Calculated properties

1. germanium(IV) selenide (#194): DFT-LDA (remark: doubtful: it includes the strain energy of another functional's geometry) relative energy E_rel (reference: Fdd2 structure) 204.1 meV/atom